Calculated properties

crystal	symmetry	case	functional	result
CaTi2Pt2	#139	on the lattice of CaZr2Pt2	hybrid DFT (HSE06)	density of states within about 0.2 eV of the Fermi energy 0.467 states/eV per atom
LaPtCu2	#160	on the lattice of LaNiCu2	hybrid DFT (HSE06)	density of states within about 0.2 eV of the Fermi energy 0.322 states/eV per atom; average band velocity magnitude at E_F 5.932 10⁵ m/s